Calculated properties

- monoclinic PdGeS₃ (C2/m), Si(Ge) center, 1 in 6: r2SCAN calculated widest gap in the density of states around EF 1.360 eV, calculated gap between the highest occupied and lowest unoccupied levels 1.360 eV
- Ni₂Zn₂Ge, (101̄0)-cut slab, about 14 Å thick (on the ordered crystal's own axes), with Co for the outermost Ni: HSE06 (remark: doubtful) workfunction 4.0 eV
- (112̄0)-oriented anti-CdCl2-type Cs₂O surface, 12.4 Å film: r2SCAN electron affinity 1.0 eV; vs experimental value: Cs2O (R-3m): electron affinity = 0.6 eV (approximate)
- CaYCu2Ge2 (P-3m1): r²SCAN+SOC (remark: doubtful: it includes the strain energy of another functional's geometry) formation energy from the elements -0.6 eV per atom